Computed values

Compound	Symmetry	Case	Functional	Remark	Change in work of separation per Mg solute atom vs. the undoped crystal, without surface relaxation [eV]	Ideal cleavage strength (rigid separation, estimated at the opening where the PBEsol stress peaks) [GPa]	Relative change in cohesive strength vs. the pure crystal (estimated at the separation where the PBEsol traction peaks) [%]
Co	P6_3/mmc	brittle cleavage along a (0001) sheet of Mg solutes occupying Co lattice sites, Mg areal density 4.78 nm⁻², i.e. 1 per 4 in-plane primitive cells, uncharged cell, interlayer spacing 1.98 Å at the cut	r2SCAN+rVV10 on rescaled PBEsol geometries	not checked against measurements	-0.73	32.6	-11.5